DFT results

[PBEsol (partly with r²SCAN force constants) + T-matrix and Boltzmann transport] 4H-SiC (P63mc), Nb_C, 4H polytype, quasi-cubic (k) C site, charge +2, 1 unpaired electron, Nb relaxed off the site, no free-carrier scattering, 1e20 defects/cm³ (remark: the same calculation in r2SCAN missed its lab check on dopants that give free carriers; the defect's scattering is probably a little low; leaves out scattering by the defect's spin or reorientation; from a small supercell, whose images affect the defect strongly): lattice thermal conductivity at 300 K (perpendicular to c) = 126 W/(m K), lattice thermal conductivity at 300 K (along c) = 120 W/(m K)
[PBEsol (partly with r²SCAN force constants) + T-matrix and Boltzmann transport] alpha-Ge, Ti_Ge, neutral (remark: the same calculation in r2SCAN missed its lab check; from a small supercell, whose images affect the defect strongly; the host's gap nearly or wholly closes in this functional): lattice thermal conductivity at 300 K (1e17 defects/cm³) = 49.8 W/(m K), lattice thermal conductivity at 300 K (1e18 defects/cm³) = 48.6 W/(m K), lattice thermal conductivity at 300 K (1e19 defects/cm³) = 41.7 W/(m K), lattice thermal conductivity at 300 K (1e20 defects/cm³) = 25.4 W/(m K), lattice thermal conductivity at 300 K (1e21 defects/cm³) = 10.3 W/(m K)
[PBEsol (partly with r²SCAN force constants) + T-matrix and Boltzmann transport] GaInZnO4 (R3m), As_In, ordered model, charge +2, no free-carrier scattering, 1e20 defects/cm³, averaged over directions (remark: the same calculation in r2SCAN missed its lab check on dopants that give free carriers; the defect's scattering is probably a little low; the real, disordered material conducts heat much less well): lattice thermal conductivity at 300 K (free paths limited by boundaries to 20 nm) = 4.80 W/(m K), lattice thermal conductivity at 300 K (free paths limited by boundaries to 100 nm) = 8.23 W/(m K), lattice thermal conductivity at 300 K (free paths limited by boundaries to 1000 nm) = 14.0 W/(m K)
[PBEsol (partly with r²SCAN force constants) + T-matrix and Boltzmann transport] wurtzite ZnO (P63mc), N on O's site, charge -1, no free-carrier scattering, 1e20 defects/cm³, averaged over directions (remark: the same calculation in r2SCAN missed its lab check on dopants that give free carriers): lattice thermal conductivity at 300 K (with only the defect's mass change) = 46.4 W/(m K)